Computed values

Calculations on an H atom (of a hydroxyl; nearest O at 0.991 and 1.56 Å; its O has Ga at 1.92 Å (which has 4 O), Ga at 2.13 Å (5 O), In at 2.42 Å (6 O)) at interstitial H (charge -1; as a hydroxyl; nearest metals Ga at 2.4 Å, Ga at 2.5 Å, Ga at 2.6 Å, Ga at 2.6 Å and In at 2.8 Å) in amorphous InGaO_x (In/Ga = 1/2) with HSE06 on r2SCAN geometries (remark: such values missed their lab check, which had only other elements; a learned potential made the glass; metals trap two of the electrons, and in HSE06 such forms are almost never as stable as charge +1; includes a lasting rearrangement of the glass) yield a ²H quadrupole coupling constant C_Q of 0.204 MHz and an EFG asymmetry parameter η of 0.09.